Calculated properties

| formula | space group | case | functional | remark | result |
|---|---|---|---|---|---|
| Sn2Pt2S3Se5 | P3m1 | In substituting for Pt (next to 6 Se), 1 in 6 | LDA | - | density of electronic states g(E) within roughly 0.4 eV on either side of the Fermi level 0.247 states/eV per atom |
| orthorhombic TaGaBa₄O₈ | Cmmm, No. 65 | S-on-O substitution (next to 1 Ga and 1 Ta), 1 out of 24 | HSE06 | - | computed largest gap near E_F 4.406 eV; computed E_LUMO − E_HOMO 4.406 eV |
| tetragonal AlZn₄Pd₅ | P4/mmm, No. 123 | (110)-oriented surface, d_slab = 4.4 Å | r²SCAN+SOC | - | computed VBM–CBM gap 0.00 eV |
| ZnPd₂Fe | - | thin (110)-oriented layer, ~8 Å thick, outermost Zn replaced by Ag | HSE06 | - | computed VBM–CBM gap 0.00 eV |
| tetragonal RhV₅Si₂ | P4̄m2, No. 115 | Ru-on-Rh substitution, 1 out of 4 | HSE06 | - | density of electronic states g(E) within roughly 0.4 eV on either side of the Fermi level 0.456 states/eV per atom |
| monoclinic Ta₂LuLaO₈ | P2, No. 3 | W-on-Ta substitution (site 2 of 2), 1 out of 4 | r²SCAN | - | net spin magnetisation per cell 1 Bohr magnetons; maximum atom-resolved spin moment 0.694 Bohr magnetons |
| hexagonal Au₂Nb | P6/mmm, No. 191 | Cd-on-Nb substitution, 1 out of 9 | HSE06 | - | density of electronic states g(E) within roughly 0.4 eV on either side of the Fermi level 0.314 states/eV per atom |
| monoclinic ZrHfCl₈ | P2, No. 3 | - | rev-vdW-DF2 | - | atomic volume 26.9 A^3/atom |
| tetragonal RhCrTi₂ | P4/mmm, No. 123 | - | r²SCAN | - | unit cell dimension a 3.024 angstrom; unit cell dimension c 6.167 angstrom |
| monoclinic NiCo₂TiSi₂ | P2₁/m, No. 11 | neutral C interstitial, cell size N_atoms = 24 | HSE06 | - | density of electronic states g(E) within roughly 0.4 eV on either side of the Fermi level 0.315 states/eV per atom |
| trigonal Cd₃MgS₃Se | P3m1, No. 156 | (112̄0)-oriented surface, d_slab = 6.2 Å | r²SCAN | - | surface energy σ 0.47 J m⁻² |
| monoclinic SnZn₂Au₈ | C2/m, No. 12 | (100)-oriented surface, d_slab = 14.1 Å | r²SCAN | - | mean nearest-neighbour distance 2.653 angstrom; slab thickness between the outermost nuclei 12.69 angstrom; shortest interatomic contact 2.490 angstrom |
| cubic Co₄IrZr | F4̄3m, No. 216 | neutral vacant Ir site, 24-atom supercell, elemental reference states | WC | doubtful: it includes the strain energy of another functional's geometry | formation enthalpy 2.85 eV |
| tetragonal Pd₄Ti | I4/m, No. 87 | (110)-oriented surface, d_slab = 8.7 Å | HSE06 | doubtful: it includes the strain energy of another functional's geometry | surface energy σ 1.55 J m⁻² |
| MgMnIn4S8 | R3m | Cl substituting for S (next to 3 In and 1 Mg), 1 in 16 | r²SCAN | not the ground state | unit cell dimension a 7.683 angstrom; unit cell dimension c 18.67 angstrom; average bond length at the dopant site (4 nearest neighbors) 2.782 angstrom; volume change per atom 1.607 % |
| tetragonal Pb₂Pt₅Hf | I4/mmm, No. 139 | - | PET-OMat-S (machine-learned potential) | - | formation enthalpy -0.28 eV per atom |
| tetragonal HgCd₂S₂Te | I4̄m2, No. 119 | - | Stillinger-Weber (force field) | - | B_0 55 GPa |
| cubic nickel cobalt sulphide | Fd3̄m, No. 227 | neutral vacant S site, cell size N_atoms = 28 | r²SCAN | - | average outward displacement of the defect's nearest neighbors 0.158 angstrom; maximum host-atom displacement 0.278 angstrom |
| NbMnRuIr | F-43m | - | vdW-DF | - | net spin moment 1.19 μB/atom |
| rhombohedral MgPSe₃ | R3̄, No. 148 | - | r²SCAN+rVV10 | - | computed minimum direct band gap 2.486 eV |
| Ba4PdCuZn2 | P-6m2 | Mg substituting for Zn (next to 3 Pd), 1 in 8 | PBEsol | - | substitutional energy 0.40 eV |
| tetragonal Rh₄CrTi₅ | P4/mmm, No. 123 | - | HSE06 | - | computed VBM–CBM gap 0.00 eV |
| BaTi4O6 | P4/mmm | neutral Ti vacancy (4-fold site), 33-atom cell | HSE06 | - | density of electronic states g(E) within roughly 0.4 eV on either side of the Fermi level 0.221 states/eV per atom |
| tetragonal Be₂SrN₂ | I4/mcm, No. 140 | (101)-oriented surface, d_slab = 8.9 Å | optB86b-vdW | - | E_vac − E_CBM 2.33 eV |